DFT results

Calculations on L12 Ni3Ge with r²SCAN yield an E_form of -0.24 eV per atom. In the lab, it shows a formation enthalpy of -0.303 eV/atom.

With r²SCAN, we obtain for orthorhombic LaNaGeSe4 (space group Ama2) a computed direct gap Eg^dir of 1.68 eV.

With r2SCAN+rVV10, we obtain for Na4SnO3 (space group Cc) a calculated density of 3.30 g/cm3, a ΔE vs. competing phases of -23 meV/atom and an atomization energy per atom of 3.63 eV per atom.

Calculations on tetragonal CuCaLiSi2 (space group I-4m2) with r²SCAN yield an E_form of -0.38 eV per atom.